Computed values

1. Si–N bond cleavage by aqueous HF₂⁻ in the silicon nitride cluster model SiF₃-NHSiH₃, extra explicit waters: 6, etchant: 1 M, mechanism: associative: LC-ωPBE-D3(BJ)/SMD//B3LYP-D4 (remark: this method missed its lab check; the change with temperature is unreliable; rough, as its top isn't a saddle; ωB97M-V's Si-N barriers are far below those from measured etch rates) log10 of the pseudo-first-order Eyring rate constant per bond in s⁻¹ at 80 °C and 1 mol/L etchant 7.2
2. amorphous In-Ga-O with In:Ga = 1:2, In atom (bonded to 5 O at 2.05 to 2.32 Å), sample 5, generated by quenching, no defect introduced: r²SCAN (remark: such values missed their lab check, which had only other elements; a learned potential made the glass) C_Q(¹¹⁵In) -287 MHz, η (EFG) 0.76
3. HCO adsorbed on the Si-terminated HfSi(210) surface (b < c < a): rev-vdW-DF2 q_Bader(ads) -1.54 e, change in work function due to adsorption of one adsorbate per 1.07 nm² 0.28 eV, harmonic ν_max of the adsorbate 2719 cm^-1
4. zinc-blende gallium monophosphide, Cr on the Ga site (CrGa), lowest formation energy configuration for each q: DD-r²SCAN (remark: not checked against measurements) relaxation volume of the defect with charge +1, electron chemical potential at the VBM 0.2 Å³, trace of the relaxation volume tensor for q = +1, E_F at the CBM -2.6 Å³, ∂E^f/∂ε_biax, (001) plane, tensile ε > 0, q = +1, E_F = VBM -2 meV/%, dE_f/dε (uniaxial stress ∥ [110], tensile ε > 0, q = +1, E_F = E_VBM) -1 meV/%
5. gaseous FeH2, name: iron dihydride: PBE0-D3(BJ)//ωB97X-D3(BJ) adiabatic electron affinity 0.95 eV
6. N₂H₄ adsorbed on (111)-oriented iridium after prior adsorption of 1.9 C₅H₅ groups per nm², surface cell area 1.61 nm²: optB88-vdW//rev-vdW-DF2 (remark: the same calculation in rev-vdW-DF2 missed its lab check on clean surfaces; the layer has a lower arrangement that the search missed) adsorption energy ΔE_ads (exothermic negative) -1.39 eV
7. amorphous In-Ga-O with In:Ga = 3:1, O atom (of a hydroxyl; neighbours In at 2.24 Å (which has 6 O), In at 2.40 Å (6 O), In at 2.47 Å (6 O); H at 0.977 Å; 0.98 Å from the defect) at interstitial H (charge +1; as a hydroxyl; nearest metals In at 2.4 Å, In at 2.6 Å, In at 2.6 Å, In at 2.8 Å and In at 2.9 Å), smeared by 1 eV, energy axis anchored to the peak position measured for ZnO: LAK with a full core hole on r²SCAN geometries (remark: such values missed their lab check; a learned potential made the glass) oxygen K-edge photoabsorption onset (defined by σ reaching 0.25 Mb) 532.89 eV, O K-edge XAS intensity-weighted average energy (IWAE, 528–548 eV) 538.94 eV, location of the 1st of 4 maxima in the O K-edge absorption cross-section 534.4 eV, energy of the 2nd of 4 peaks in the O K-edge XANES 537.7 eV, O K-edge XANES peak position (peak 3 of 4) 540.5 eV, O K-edge NEXAFS peak position (4th of 4) 544.3 eV
8. amorphous In₂O₃, O atom (bonded to 3 In at 2.00 to 2.22 Å), sample 7, generated by quenching, no defect introduced: r²SCAN (remark: such values missed their lab check; a learned potential made the glass; the sign means little, as η is near 1) ¹⁷O quadrupolar coupling constant C_Q 5.05 MHz, η (EFG) 0.90
9. Zn_Al near the a-Al₂O₃/a-In₃GaZn₂O₈ interface, a-Al₂O₃ side, 5.2 Å from interface 1, site with 5 O nearest neighbors: TASK (remark: one site in one model; shallow levels aren't counted) stable charge state at the VBM of amorphous In₃GaZn₂O₈ 0.00 e, stable defect charge for the Fermi level at the bottom of the conduction band of amorphous In₃GaZn₂O₈ -1 e
10. isolated W adatom on Mo(110) with 25% Ti in the top layer: GGA-PBEsol (remark: not checked against measurements; the added element's arrangement is assumed) ΔE_hop, easy direction 1.334 eV
11. a-InGaZnO (In:Ga:Zn = 5:1:3), O atom (bonded to 2 In and 2 Zn; 3.25 Å from the defect) at an O vacancy holding one H (charge +1; as H on metal; the missing O was bonded to 1 In, 1 Ga and 1 Zn; nearest metals Ga at 1.7 Å, Zn at 1.8 Å, In at 2.3 Å, Zn at 3.4 Å and In at 3.5 Å): HSE06 on r²SCAN geometries (remark: such values missed their lab check; a learned potential made the glass) ¹⁷O quadrupolar coupling constant C_Q -1.58 MHz
12. gaseous Ni(dmae)2, name: bis(2-dimethylaminoethoxo)nickel: ωB97X-D3(BJ) center-to-ligand Ni-O separation 1.843 Å, center-to-ligand Ni-N separation 1.949 Å, θ_N-Ni-N 178 deg, smallest angle between Ni–N and Ni–O bonds at the same Ni atom 89 deg, maximum bond angle θ(N-Ni-O) 91 deg, θ_O-Ni-O 179 deg
13. O-deficient orthorhombic Pca2_1 ZrO₂ with uncompensated vacancies on 3.12% of the O sites, coherent with the polar phase's (111) plane at 0% biaxial strain, in its own energetically preferred orientation, Zr₃₂O₆₂ simulation cell: r²SCAN+rVV10 (remark: not checked against measurements) shortest edge length of the pseudo-cubic unit cell 5.062 Å, intermediate axis length of the pseudocubic unit cell 5.064 Å, pseudocubic long-axis length 5.266 Å
14. intermediate in the gas-phase ligand-exchange reaction W(CH₃)₆ + Zn(C₂H₅)₂ → W(C₂H₅)(CH₃)₅ + Zn(C₂H₅)(CH₃), in the singlet state, with the new bonds and those yet to be cleaved: ωB97X-D3(BJ) ΔS with respect to the free reactants at 298 K and 1 bar -228.0 J/(mol K), length of the additional W-Zn bond between the two reactants 2.68 Å, bond order (Mayer) of the additional W···Zn bonding interaction between the reactants 0.25, length of the additional C-Zn bond between the two reactants 2.22 Å, bond order (Mayer) of the additional C···Zn bonding interaction between the reactants 0.33, sum of Hirshfeld charges on the atoms of the first reactant -0.09 e
15. bare Ru(101̄0) substrate, ordered monolayer of the thiol C8H18S (R-SH → RS* + ½ H2, R = octyl), 3.49 × 10¹⁴ molecules/cm², 2 per cell: rev-vdW-DF2 (remark: not checked against measurements) average reaction energy per adsorbate (uncoated surface and gas as reference, negative = favourable) -2.99 eV, SAM formation energy per area vs the unfunctionalized surface and gas-phase precursor (favorable when negative) -10.4 eV/nm², surface work function prior to functionalisation 5.04 eV
16. monoclinic hafnium dioxide, interstitial Cu atom next to Sc on the Hf site (Cuᵢ–Sc_Hf), charge +1, spin 1/2, about C1 symmetry, nucleus: Hf with 7 O at 2.04 to 2.27 Å, 3.76 Å from the atom with the most spin: r²SCAN on HSE06 geometries Voronoi spin population of the atom 0.003 electrons
17. a-Al₃O₃N, one N2 molecule, most stable site in a single supercell, center 2.15 Å from the nearest unperturbed host atom, shortest guest–host distance d(N–Al) = 2.36 Å: PBE0-D3(BJ) on r²SCAN+rVV10 geometries (remark: not checked against measurements; a learned potential made the glass; for the intact gas, which may also react with the glass) solution energy (relative to the free gas, negative if bound) 2.11 eV
18. Be-substituted GaSb (F-43m, 1.56% Be occupancy on the Ga site, 2.7×10²⁰ cm⁻³), neutral dopants in a periodic supercell, lattice constants fixed at the undoped r2SCAN+rVV10 values, without SOC: r²SCAN (remark: the same calculation in HSE06 missed its lab check) theoretical shift in bandgap energy from the undoped to the doped crystal (host-like band edges) 0.013 eV
19. a-InGaZnO (In:Ga:Zn = 2:1:1), Zn atom (neighbours O at 1.86, 1.94, 2.05 and 2.12 Å; nearest metal Zn at 2.71 Å; 2.72 Å from the defect) at an O vacancy (charge +2; the missing O was bonded to 2 In, 1 Ga and 1 Zn; nearest metals In at 2.1 Å, Ga at 2.4 Å, In at 2.7 Å, Zn at 2.7 Å and In at 3.5 Å): r²SCAN (remark: not checked against measurements; a learned potential made the glass; without the cell's charged background, about 0.2 eV higher per unit of positive charge; with the core hole its sign may differ) Zn 1s BE shift (initial state only) vs. mean Zn BE of the defect-free film -0.05 eV, initial-state zinc 1s core-electron binding energy minus that of the same atom without the defect 0.41 eV
20. amorphous In-Ga-O with In:Ga = 1:5, Ga atom (bonded to 4 O; 3.62 Å from the defect) at an O vacancy (charge +2; the missing O was bonded to 3 Ga; nearest metals Ga at 2.0 Å, Ga at 2.0 Å, Ga at 2.3 Å, Ga at 2.8 Å and Ga at 3.0 Å): LAK on r²SCAN geometries (remark: such values missed their lab check; a learned potential made the glass) gallium-71 quadrupolar coupling C_Q 17.6 MHz
21. interstitial O in amorphous Ga-Zn oxide (Ga:Zn = 1:5), mean over sites: DD-PBE0 + transition-state theory with r²SCAN prefactors (remark: a learned potential made the glass; not checked against measurements; it may sooner change its charge at some sites; a lower hop is often missed) log10 ν for the lowest-barrier move of the extra oxide ion, ν in s⁻¹, q = -2, at 100 °C 2.6, log10 ν for the lowest-barrier move of the extra oxide ion, ν in s⁻¹, q = -2, at 250 °C 5.7, log10 ν for the lowest-barrier move of the extra oxide ion, ν in s⁻¹, q = -2, at 400 °C 7.4
22. adsorbate-free GaN(101̄0), ordered monolayer of the carboxylic acid C8H8O2 (R-COOH → RCOO* + H*, R = benzyl, H* on a surface anion), 4.06 × 10¹⁴ molecules/cm², 2 per cell: rev-vdW-DF2 (remark: not checked against measurements) average reaction energy per adsorbate (uncoated surface and gas as reference, negative = favourable) -3.49 eV, SAM formation energy per area vs the unfunctionalized surface and gas-phase precursor (favorable when negative) -14.1 eV/nm²
23. IrAl (space group Pm-3m), Ge on Ir's site: r²SCAN partial charge on germanium from Bader analysis -0.84 e, magnetic moment on the Ge atom 0 μB, relaxation volume 4.9 Å³, closest Ge-Al contact 2.62 Å, closest Ge-Ir contact 3.00 Å
24. thermal AB-cycle ALD of TiN (A = Ti(CH₃)Cl₃, B = (CH₃)₂NNH₂) on N/Ti-terminated TiN(100), doses: 10 Pa for 2 s then 100 Pa for 10 s, with 5 s purges: a mean-field microkinetic model on optB88-vdW//rev-vdW-DF2 (worse than guessing on published processes) (remark: this model missed its lab check; the model lacks some of a nitride's states, so a lack of growth may be false; growth from the precursor alone may be false; the model has no sink for the precursor's carbon, so any that stays limits growth; no growth of TiN; that may be false, as this functional puts deposition too far uphill) net number of N atoms deposited per unit area per cycle at 100 °C 0.00 atoms/nm², net number of Ti atoms deposited per unit area per cycle at 100 °C 0.00 atoms/nm², net number of N atoms deposited per unit area per cycle at 200 °C 0.00 atoms/nm², net number of Ti atoms deposited per unit area per cycle at 200 °C 0.00 atoms/nm², net number of N atoms deposited per unit area per cycle at 300 °C 0.00 atoms/nm², net number of Ti atoms deposited per unit area per cycle at 300 °C 0.00 atoms/nm²